Simulation summary

Calculations on monoclinic RbZnInAs₂ (C2/m, No. 12) with r2SCAN+D4+SOC (remark: doubtful: it includes the strain energy of another functional's geometry) yield an E_form of -0.5 eV/atom.
Calculations on Sc substituting for W in a sheet of WSe2 (8.33% Sc) with HSE06 yield a computed maximum bandgap in the neighbourhood of the Fermi energy of 1.023 eV and a computed E_LUMO − E_HOMO of 0.000 eV.